DFT results

- gas-phase reaction AlCl3(NH2Me) → AlCl3 + MeNH2: PBE0-D3(BJ) (remark: this method missed its lab check) DH_298 (bond dissociation enthalpy) 175.0 kJ/mol, reaction entropy at a temperature of 298 K and a pressure of 1 bar 155 J/(mol K)
- gas-phase reaction Cr(CO)5(PH3) → Cr(CO)5 + PH3: ωB97M-V//PBE0-D3(BJ) (remark: this method missed its lab check) DH_298 (bond dissociation enthalpy) 138.7 kJ/mol, Gibbs free energy of reaction at 298 K and 1 bar 92 kJ/mol, Gibbs free energy of reaction at 500 K and 1 bar 58 kJ/mol, Gibbs free energy of reaction at 700 K and 1 bar 25 kJ/mol
- gas-phase reaction In(allyl)Cl2 → InCl2 + allyl: ωB97M-V//PBE0-D3(BJ) in PySCF (remark: not checked against measurements) DH_298 (bond dissociation enthalpy) 194.0 kJ/mol
- the gas-phase reaction AuCl(PF3) → AuCl + PF3: ωB97M-V//PBE0-D3(BJ) (remark: this method missed its lab check) DH_298 (bond dissociation enthalpy) 208.7 kJ/mol, Gibbs free energy of reaction at 298 K and 1 bar 161 kJ/mol, Gibbs free energy of reaction at 500 K and 1 bar 127 kJ/mol, Gibbs free energy of reaction at 700 K and 1 bar 94 kJ/mol
- the gas-phase reaction Te(iBu)Cl → TeCl + iBu: r2SCAN-D4//PBE0-D3(BJ) (remark: spin-orbit coupling is treated only roughly) DH_298 (bond dissociation enthalpy) 198.4 kJ/mol
- gas-phase reaction YCp2(NH2) → YCp2 + NH2: ωB97M(2)//PBE0-D3(BJ) (remark: not checked against measurements) DH_298 (bond dissociation enthalpy) 417.9 kJ/mol
- gas-phase reaction In(dmp)3 → In(dmp)2 + dmp, dmp: 3-dimethylaminopropyl: PBE0-D3(BJ) (remark: not checked against measurements) DH_298 (bond dissociation enthalpy) 256.9 kJ/mol, reaction entropy at a temperature of 298 K and a pressure of 1 bar 237 J/(mol K)
- gas-phase reaction InH → In + H: CCSD(T)//PBE0-D3(BJ) (remark: not checked against measurements; spin-orbit coupling is treated only roughly) DH_298 (bond dissociation enthalpy) 240.5 kJ/mol
- gas-phase reaction WI2 → WI + I: ωB97M-V//PBE0-D3(BJ) DH_298 (bond dissociation enthalpy) 293.7 kJ/mol, Gibbs free energy of reaction at 298 K and 1 bar 261 kJ/mol, Gibbs free energy of reaction at 500 K and 1 bar 237 kJ/mol, Gibbs free energy of reaction at 700 K and 1 bar 213 kJ/mol
- gas-phase reaction Si(NHtBu)(NMe2)3 → Si(NMe2)3 + NHtBu: r2SCAN-D4//PBE0-D3(BJ) (remark: not checked against measurements) DH_298 (bond dissociation enthalpy) 399.6 kJ/mol
- gas-phase reaction SiCl3(NC4H8) → SiCl3 + NC4H8, NC4H8: pyrrolidino: CCSD(T)//PBE0-D3(BJ) (remark: not checked against measurements) DH_298 (bond dissociation enthalpy) 408.8 kJ/mol
- gas-phase reaction Hf(OEt)4 → Hf(OEt)3 + OEt: ωB97M-V//PBE0-D3(BJ) (remark: not checked against measurements) DH_298 (bond dissociation enthalpy) 484.5 kJ/mol, Gibbs free energy of reaction at 298 K and 1 bar 429 kJ/mol, Gibbs free energy of reaction at 500 K and 1 bar 388 kJ/mol, Gibbs free energy of reaction at 700 K and 1 bar 347 kJ/mol
- gas-phase reaction PMe2(NiPr2) → PMe2 + NiPr2: CCSD(T)//PBE0-D3(BJ) (remark: not checked against measurements) DH_298 (bond dissociation enthalpy) 285.5 kJ/mol
- the gas-phase reaction Ru(CO)4(py) → Ru(CO)3(py) + CO, py: pyridine: ωB97M-V//PBE0-D3(BJ) (remark: this method missed its lab check) DH_298 (bond dissociation enthalpy) 108.8 kJ/mol, Gibbs free energy of reaction at 298 K and 1 bar 64 kJ/mol, Gibbs free energy of reaction at 500 K and 1 bar 33 kJ/mol, Gibbs free energy of reaction at 700 K and 1 bar 2 kJ/mol
- gas-phase reaction SiF3(NEtMe) → SiF3 + NEtMe: ωB97M-V//PBE0-D3(BJ) (remark: not checked against measurements) DH_298 (bond dissociation enthalpy) 444.8 kJ/mol, Gibbs free energy of reaction at 298 K and 1 bar 389 kJ/mol, Gibbs free energy of reaction at 500 K and 1 bar 351 kJ/mol, Gibbs free energy of reaction at 700 K and 1 bar 313 kJ/mol
- gas-phase reaction NbCl5(NHMe2) → NbCl5 + HNMe2: PBE0-D3(BJ) (remark: not checked against measurements) DH_298 (bond dissociation enthalpy) 112.3 kJ/mol, reaction entropy at a temperature of 298 K and a pressure of 1 bar 172 J/(mol K)
- the gas-phase reaction TaMeCl4 → TaMeCl3 + Cl: CCSD(T)//PBE0-D3(BJ) DH_298 (bond dissociation enthalpy) 370.4 kJ/mol
- the gas-phase reaction Rh(MeCp)(chd) → Rh(MeCp) + chd, chd: 1,3-cyclohexadiene: CCSD(T)//PBE0-D3(BJ) (remark: not checked against measurements) DH_298 (bond dissociation enthalpy) 363.9 kJ/mol
- gas-phase reaction ZnCl(OSiH3) → ZnCl + OSiH3: ωB97M(2)//PBE0-D3(BJ) (remark: not checked against measurements) DH_298 (bond dissociation enthalpy) 432.5 kJ/mol
- gas-phase reaction Hf(OMe)4(NMe3) → Hf(OMe)4 + NMe3: r2SCAN-D4//PBE0-D3(BJ) (remark: not checked against measurements) DH_298 (bond dissociation enthalpy) 72.8 kJ/mol
- the gas-phase reaction SnHBr3 → SnBr3 + H: r2SCAN-D4//PBE0-D3(BJ) DH_298 (bond dissociation enthalpy) 263.4 kJ/mol
- gas-phase reaction GaCl2(NMe2) → GaCl(NMe2) + Cl: ωB97M-V//PBE0-D3(BJ) (remark: not checked against measurements) DH_298 (bond dissociation enthalpy) 424.7 kJ/mol, Gibbs free energy of reaction at 298 K and 1 bar 382 kJ/mol, Gibbs free energy of reaction at 500 K and 1 bar 353 kJ/mol, Gibbs free energy of reaction at 700 K and 1 bar 324 kJ/mol
- the gas-phase reaction GeMe2(OH)2 → GeMe2(OH) + OH: ωB97M(2)//PBE0-D3(BJ) (remark: not checked against measurements) DH_298 (bond dissociation enthalpy) 457.2 kJ/mol
- gas-phase reaction TiFCl3 → TiCl3 + F: PBE0-D3(BJ) DH_298 (bond dissociation enthalpy) 516.2 kJ/mol, reaction entropy at a temperature of 298 K and a pressure of 1 bar 140 J/(mol K)
- gas-phase reaction Ba(triaz)2 → Ba(triaz) + triaz, triaz: 1,3-diisopropyltriazenido: r2SCAN-D4//PBE0-D3(BJ) (remark: not checked against measurements) DH_298 (bond dissociation enthalpy) 358.1 kJ/mol
- gas-phase reaction As(iPr)3 → As(iPr)2 + iPr: ωB97M(2)//PBE0-D3(BJ) DH_298 (bond dissociation enthalpy) 251.7 kJ/mol
- gas-phase reaction WO2Br2 → WOBr2 + O: ωB97M-V//PBE0-D3(BJ) (remark: not checked against measurements; unsure, as CCSD(T) disagrees; a ground state's spin is unsure) DH_298 (bond dissociation enthalpy) 650.5 kJ/mol, Gibbs free energy of reaction at 298 K and 1 bar 603 kJ/mol, Gibbs free energy of reaction at 500 K and 1 bar 571 kJ/mol, Gibbs free energy of reaction at 700 K and 1 bar 540 kJ/mol
- gas-phase reaction MoF2 → MoF + F: r2SCAN-D4//PBE0-D3(BJ) DH_298 (bond dissociation enthalpy) 508.6 kJ/mol
- gas-phase reaction TaF4(NCO) → TaF4 + NCO: ωB97M-V//PBE0-D3(BJ) (remark: not checked against measurements) DH_298 (bond dissociation enthalpy) 431.6 kJ/mol, Gibbs free energy of reaction at 298 K and 1 bar 382 kJ/mol, Gibbs free energy of reaction at 500 K and 1 bar 346 kJ/mol, Gibbs free energy of reaction at 700 K and 1 bar 311 kJ/mol
- the gas-phase reaction Pd(CO)2 → Pd(CO) + CO: r2SCAN-D4//PBE0-D3(BJ) (remark: not checked against measurements) DH_298 (bond dissociation enthalpy) 163.2 kJ/mol
- gas-phase reaction Rh(EtCp)(C2H4)2 → Rh(EtCp)(C2H4) + C2H4: ωB97M(2)//PBE0-D3(BJ) (remark: not checked against measurements) DH_298 (bond dissociation enthalpy) 178.5 kJ/mol
- gas-phase reaction SiF3(NCO) → SiF3 + NCO: CCSD(T)//PBE0-D3(BJ) (remark: not checked against measurements) DH_298 (bond dissociation enthalpy) 533.5 kJ/mol